First-principles data

Compound  Symmetry  System  Method  Result
ReIr  Pmma, No. 51  -  DFT-PBE  cell volume per atom 14.6 Å^3/atom
Ga18In18N36 (4 nm thick) with Ca-P defects  -  -  VASP (PBE+U)  defect level (VBM = 0) 0.7681 eV; log₁₀ of the SRH-limited carrier lifetime -8.22 s; internal quantum efficiency at 1000 A/cm² 29.7 %
La3Nb2N6  I4/mmm  interstitial He  DFT-r2SCAN  He binding energy (one added atom) -0.90 eV; ΔV on adding one He atom 3.4 Å^3; net cell magnetic moment change ΔM for one added He atom 0.00 μB
NbSiAs2Te  P3m1, No. 156  (0001) surface plane  r2SCAN+rVV10  γ_surf 0.17 J/m2
SiC: 4H-SiC with 3 C added and 1 Si removed, structure ae4ff3  -  -  Ours   (PBEsol)  relative energy (starting structure = 0) -1.11 eV
AcPtInSn2  P4mm, No. 99  -  DFT-r2SCAN  volumetric mass density 9.77 g/cm³; signed distance to the hull of all other phases (positive above) 8 meV per atom; cohesive energy (E_coh) 4.38 eV atom⁻¹; DOS at the Fermi level 0.19 per eV per atom
Cs2SnO3  Cmcm, No. 63  (100) surface plane  vdW-DF-cx  γ_surf 0.42 J/m2
Mo3S6Br2  Amm2  (100) surface, another cut  r2SCAN+D4  γ_surf 0.10 J/m2